Computed values

crystal & symmetry & theory & remark & computed band-gap energy [eV] \\
\hline
SiSn & Pnnm & PBEsol & doubtful: the gap is so narrow that the bands may be crossed or inverted & 0.12 \\
HfZrSn$_{2}$As$_{2}$ & P4mm & HSE12s & - & 0.00 \\